| Formula | Case | Theory | Remark | Energetically favored defect charge across the full bandgap of bixbyite In2O3 [e] |
|---|---|---|---|---|
| In on Al's site near the interface of amorphous Al2O3 on bixbyite In2O3(001) | 5.7 Å into the amorphous Al2O3 from interface 1, at a site bonded to 6 O | TASK | one site in one model; shallow levels aren't counted | 0.00 |